Simulation summary

Task: estimate the HSE06 hybrid DFT result for V_O–H complex near the a-La2O3/a-SiO2 interface (3.1 Å into the amorphous La2O3 from interface 1) (remark: one site in one model; the glass itself may hold the carrier; this method missed its lab check).
Answer: Fermi level above the amorphous La2O3 VBM at which charge states +1 and 0 have equal formation energy 4.14 eV